Computed values

crystal  space group  method  net magnetic moment μ [μ_B/atom]
Nb₂O₈TiV  No. 12  r2SCAN+rVV10  0.23